When an O atom (neighbours Ga at 1.81 Å (which has 4 O), Zn at 2.05 Å (4 O), In at 2.14 Å (6 O)) in amorphous oxide with a metal composition of In:Ga:Zn = 4:2:3 (defect-free, melt-quenched sample 4, broadened by 1 eV, energy scale aligned to the experimental peak of ZnO) is calculated with LAK with a full core hole on r²SCAN geometries (remark: such values missed their lab check; a learned potential made the glass), the oxygen K-edge photoabsorption onset (defined by σ reaching 0.25 Mb) is 531.85 eV, the spectral centroid Ec of the oxygen K-edge absorption in the range 528 to 548 eV is 538.35 eV, the O K-edge NEXAFS peak position (1st of 4) is 534.1 eV, the O K-edge absorption peak energy (2nd of 4 peaks) is 536.6 eV, the hν at O K-edge XAS peak 3 of 4 is 540.9 eV and the X-ray absorption peak energy Ep (O K edge, 4th of 4 peaks) is 543.4 eV.